Ga8SiO14 in Pmc21, No. 26 by r2SCAN with independent particles and HSE06's gap, at 589 nm → birefringence at 589 nm, if that lies below the direct gap 0.025, refractive index at 589 nm, if that lies below the direct gap 1.75
orthorhombic perovskite erbium orthoaluminate by PBEsol, with the gap widened to HSE06's (remark: 4f levels left out) → electronic permittivity with the gap widened to HSE06's 3.6, static permittivity with the gap widened to HSE06's 18.1
Y5GaTe4 in I4/m, No. 87 by r2SCAN+rVV10 → mean ε2 of the transitions between bands from 800 to 2500 nm 7.5, mean absorption of a small sphere in water from 700 to 1350 nm 11.1 μm² per μm³, mean absorption of a small sphere in water from 400 to 700 nm 17.9 μm² per μm³
Pb2MgO5 in Cmcm, No. 63 by r²SCAN → shear modulus 44 GPa, Young's modulus 118 GPa
In3Te2Se2(101) in C2/m, No. 12 by r2SCAN+rVV10 → work function 4.45 eV
Cd2Ge2Sb3P in C2, No. 5 by HSE → theoretical least direct gap 0.44 eV
Sc2Ga2S in R-3m, No. 166 by r²SCAN → density 4.30 g/cm³, energy above competing phases 273 meV/atom, cohesive energy 4.29 eV/atom, states at Fermi level 0.61 per eV per atom
Mg2Te3O8 in C2/c, No. 15 by HSE → theoretical least direct gap 4.86 eV
AgCuZnGeTe4 in I-4, No. 82 by HSE → theoretical least direct gap 0.42 eV, theoretical band gap with spin-orbit coupling 0.19 eV, density 5.84 g/cm³, energy above competing phases 20 meV/atom
TaRu3 in Pm-3m, No. 221 by r²SCAN → density 13.85 g/cm³, energy above competing phases 65 meV/atom, cohesive energy 6.91 eV/atom, states at Fermi level 1.02 per eV per atom
HgCd2S3 in Fdd2 by r2SCAN, on the structure from r2SCANh, of the electrons alone, at long wavelengths → refractive index in r2SCAN 2.563, birefringence in r2SCAN 0.006
spinel nickel orthogermanate by HSE → strongest infrared line in HSE06 663 cm⁻¹, strength of the strongest infrared line in HSE06 1918 km/mol per formula unit, strength per volume of all the infrared lines in HSE06 56.20 km/mol per Å³, share of the strongest infrared line in the strength of all, in HSE06 49 %, highest vibration at Γ, without the longitudinal shift, in HSE06 770 cm⁻¹